DFT results

Compound	Symmetry	Case	Theory	Remark	Result
trigonal Y3PtAuAgIn3	#143	In_Y^0, periodic cell with 27 atoms	PBEsol	-	D(E) averaged from about 0.4 eV below to about 0.4 eV above EF 0.421 states/eV per atom
cubic PuRh2	#227	V_Pu^0, periodic cell with 24 atoms	HSE06	-	D(E) averaged from about 0.4 eV below to about 0.4 eV above EF 0.744 states/eV per atom; spin polarisation in the vicinity of the Fermi level 51.59 %; M_tot per cell 32.35 μ_B; largest single-site spin moment (m_max) 4.826 μ_B
cubic MoCu3Te4	#215	P_Te, sublattice concentration 1/16	r2SCAN	-	D(E) averaged from about 0.4 eV below to about 0.4 eV above EF 0.621 states/eV per atom
NiAs-type cobalt monoantimonide	#194	Ga_Sb, sublattice concentration 1/16	r2SCAN+SOC	-	D(E) averaged from about 0.4 eV below to about 0.4 eV above EF 0.685 states/eV per atom
TaTe5	Cmcm	-	optB88-vdW	-	D(E) averaged from about 0.4 eV below to about 0.4 eV above EF 0.479 states/eV per atom
hexagonal VMo2NbSe8	#187	-	HSE06+D3(BJ)	doubtful: the cells may be in different spin or electronic states, so their differences needn't come from the stated change	D(E) averaged from about 0.4 eV below to about 0.4 eV above EF 0.192 states/eV per atom; spin polarisation in the vicinity of the Fermi level 4.84 %
B2 CoGa	Pm-3m	Hf substituting for Co, 1 in 16	r2SCAN	doubtful	D(E) averaged from about 0.4 eV below to about 0.4 eV above EF 0.357 states/eV per atom; spin polarisation in the vicinity of the Fermi level 24.67 %; M_tot per cell 6.132 μ_B; largest single-site spin moment (m_max) 1.130 μ_B
orthorhombic LaPtAl	#62	-	optB88-vdW	-	D(E) averaged from about 0.4 eV below to about 0.4 eV above EF 0.535 states/eV per atom
monoclinic Ti5Zn2Ga5	#12	Ta_Ti (next to 6 Ga, 2 Ti and 4 Zn), 10% Ta substitution	r2SCAN+SOC	-	D(E) averaged from about 0.4 eV below to about 0.4 eV above EF 0.526 states/eV per atom
orthorhombic In8P7As	#47	V_In^0 (site 3 of 4), periodic cell with 32 atoms	r2SCAN+SOC	-	D(E) averaged from about 0.4 eV below to about 0.4 eV above EF 0.486 states/eV per atom
monoclinic Hf3VS4Se4	#6	P_Se (site 3 of 4), 25% P substitution	BEEF-vdW	-	D(E) averaged from about 0.4 eV below to about 0.4 eV above EF 0.274 states/eV per atom; spin polarisation in the vicinity of the Fermi level 14.92 %; M_tot per cell 0.114 μ_B; largest single-site spin moment (m_max) 0.182 μ_B
orthorhombic WTiMo2Se8	#44	V_Mo^0, periodic cell with 24 atoms	HSE06	-	D(E) averaged from about 0.4 eV below to about 0.4 eV above EF 0.245 states/eV per atom
tetragonal V5Se4	#87	Y_V (12-fold site), sublattice concentration 1/15	PBEsol	-	D(E) averaged from about 0.4 eV below to about 0.4 eV above EF 0.757 states/eV per atom
tetragonal manganese(II) nitride (Mn3N2)	#123	Ge_Mn (5-fold site), sublattice concentration 1/24	PBEsol	-	D(E) averaged from about 0.4 eV below to about 0.4 eV above EF 0.642 states/eV per atom; spin polarisation in the vicinity of the Fermi level 1.59 %; M_tot per cell 2.665 μ_B; largest single-site spin moment (m_max) 2.703 μ_B
tetragonal CrFe2Ni9	#123	V_Ni^0 (site 3 of 4), periodic cell with 48 atoms	TM	-	D(E) averaged from about 0.4 eV below to about 0.4 eV above EF 0.886 states/eV per atom; spin polarisation in the vicinity of the Fermi level -14.84 %; M_tot per cell 50.99 μ_B; largest single-site spin moment (m_max) 3.006 μ_B
TiMo3	Fm-3m	Ta substituting for Ti, 1 in 8	r2SCAN	-	D(E) averaged from about 0.4 eV below to about 0.4 eV above EF 0.760 states/eV per atom
cubic Ti3Sn	#221	Bi_Ti, sublattice concentration 1/24	MGGAC	-	D(E) averaged from about 0.4 eV below to about 0.4 eV above EF 1.200 states/eV per atom
tetragonal LaAuIn5	#123	La_In^0 (12-fold site), periodic cell with 28 atoms	PBEsol	-	D(E) averaged from about 0.4 eV below to about 0.4 eV above EF 0.442 states/eV per atom
La3Pd	Cmcm	neutral La vacancy (14-fold site), 24-atom cell	optB88-vdW	-	D(E) averaged from about 0.4 eV below to about 0.4 eV above EF 1.281 states/eV per atom
rhombohedral Hf2TaSe6	#148	-	revTPSS	-	D(E) averaged from about 0.4 eV below to about 0.4 eV above EF 0.385 states/eV per atom
Hf2S	P63/mmc	F substituting for S, 1 in 8	r2SCAN	-	D(E) averaged from about 0.4 eV below to about 0.4 eV above EF 0.526 states/eV per atom
rhombohedral perovskite LaNiO3	-	Hf_La, sublattice concentration 1/8	HSE06	doubtful: the k-mesh, or the interpolation on it, may be too coarse	D(E) averaged from about 0.4 eV below to about 0.4 eV above EF 0.073 states/eV per atom
trigonal Sc6RhTe2	#157	Sc_Te^0, periodic cell with 27 atoms	r2SCAN	-	D(E) averaged from about 0.4 eV below to about 0.4 eV above EF 0.925 states/eV per atom
C15 NbCr2	#227	Al_Nb, sublattice concentration 1/8	PBEsol	-	D(E) averaged from about 0.4 eV below to about 0.4 eV above EF 0.898 states/eV per atom
tetragonal Au12AgZn3	#123	Au_i^0, periodic cell with 32 atoms	PBEsol	doubtful	D(E) averaged from about 0.4 eV below to about 0.4 eV above EF 0.275 states/eV per atom
(110)-oriented tetragonal WCrB2 surface	#109	d_slab = 5.3 Å	r2SCAN	-	D(E) averaged from about 0.4 eV below to about 0.4 eV above EF 0.558 states/eV per atom
tetragonal MgTa2Pd9	#123	V_Ta^0, periodic cell with 24 atoms	PBEsol	-	D(E) averaged from about 0.4 eV below to about 0.4 eV above EF 0.655 states/eV per atom
trigonal Y3PdIn2Al3	#157	Pd_Y^0, periodic cell with 27 atoms	PBEsol	-	D(E) averaged from about 0.4 eV below to about 0.4 eV above EF 0.441 states/eV per atom
tetragonal Hf3Te	#82	-	r2SCAN	-	D(E) averaged from about 0.4 eV below to about 0.4 eV above EF 0.603 states/eV per atom
D019 Ti3In	-	-	LDA	doubtful: the average over energy may be far from the value at the Fermi level itself, and can even change the other way	D(E) averaged from about 0.4 eV below to about 0.4 eV above EF 1.302 states/eV per atom
cubic Ta7Ir	#200	V_Ta^0 (14-fold site), periodic cell with 32 atoms	r2SCAN+SOC	-	D(E) averaged from about 0.4 eV below to about 0.4 eV above EF 0.826 states/eV per atom
hexagonal BaMg6Zn4	#187	-	HISS	-	D(E) averaged from about 0.4 eV below to about 0.4 eV above EF 0.339 states/eV per atom